| crystal | system | method | remark | result |
|---|---|---|---|---|
| single Li adatom on freestanding graphene with a divacancy passivated by 4 H atoms, one per edge atom | - | r2SCAN+rVV10 | not checked against measurements | barrier to pass through the sheet from where it lands 0.66 eV |
| Ir(111) under a methylated silica monolayer that faces it with 2 methyl groups and 2 hydroxyl groups per Si8O12 cell | representing a low-k dielectric | r2SCAN+rVV10 | an idealized interface | shortest Ir-C distance 3.26 Å; shortest Ir-H distance 2.66 Å; shortest Ir-O distance 2.30 Å; shortest Ir-Si distance 3.77 Å; work function including the monolayer's own dipole 4.25 eV; Bader charge of the monolayer per cell -0.03 e |
| Al(NH2)2⁻ formation by electron attachment to gas-phase AlCl(NH2)2 with loss of a neutral chlorine atom | - | PBE0-D3(BJ)//ωB97X-D3(BJ) | not checked against measurements | thermochemical threshold energy at 0 K 4.17 eV |
| gas-phase dissociation Ru(allyl)(CO) → Ru(allyl) + CO | - | PBE0-D3(BJ)//ωB97X-D3(BJ) | not checked against measurements | bond dissociation energy at 0 K 2.33 eV |